Simulation summary

Crystal, System, Functional, Remark, Result
AlH3(N(CH3)3) adsorbed on Al/Sc-terminated Al3Sc(111) precovered with 6.9 Cl per nm², 1.16 nm² surface supercell, rev-vdW-DF2, an adsorbed state may be short-lived; it may split as it lands, max. Al-H bond length (adsorbate) 1.72 angstrom
amorphous phase of In-Ga-Zn-O with 1:2:1 cation stoichiometry, "O atom (neighbours Ga at 1.87 Å (which has 4 O), Ga at 2.03 Å (6 O), Zn at 2.11 Å (4 O), In at 2.28 Å (4 O); 4.24 Å from the defect) at an O vacancy holding one H (charge 0; as H on metal; the missing O was bonded to 1 In and 2 Ga; nearest metals Ga at 1.9 Å, In at 2.6 Å, Ga at 2.7 Å, In at 3.0 Å and In at 3.6 Å)", HSE06 on r2SCAN geometries, not checked against measurements; a learned potential made the glass; this form is never the stable one in HSE06, one-third of the trace of the ¹⁷O hyperfine tensor -60.2 MHz; smallest-magnitude principal component of the oxygen-17 hyperfine interaction -47.5 MHz; oxygen-17 principal hyperfine parameter A of intermediate magnitude -47.8 MHz; ¹⁷O hyperfine tensor eigenvalue of greatest magnitude -85.3 MHz
Cu at a Σ = 5 (001) twist boundary in fcc Rh, A = 0.72 nm² per solute, r2SCAN, this method missed its lab check, "segregation energy at the most stable site, relative to a substitutional site in bulk Rh (negative = favorable segregation) -0.21 eV"
SiH₂N(CH₃)₂* → N(CH₃)₂* + SiH₂* on Ni/Si-terminated NiSi(111), -, harmonic transition-state theory on rev-vdW-DF2, this method missed its lab check on barriers, "200 °C forward rate constant, log10(k/s⁻¹) 6.8; 300 °C forward rate constant, log10(k/s⁻¹) 7.9; 400 °C forward rate constant, log10(k/s⁻¹) 8.7; log10 of the reverse rate constant in s⁻¹ at 300 °C, per site at unit coverages 6.7"